Calculated properties

gaseous LiCl / PBE0-D3(BJ) / r(Li-Cl) between the central atom and the ligand 2.022 Å / central Li atomic charge from intrinsic atomic orbitals 0.88 e / QTAIM charge on the central Li 0.92 e
gaseous LiCl⁻, doublet, anion of: lithium chloride / ωB97X-D3(BJ) / distance between Li and Cl 2.126 Å